Simulation summary

HfZrTiS₆ (P3m1) was studied in PBEsol, where its density of states within about 0.2 eV of the Fermi level equals 0.348 states/eV per atom.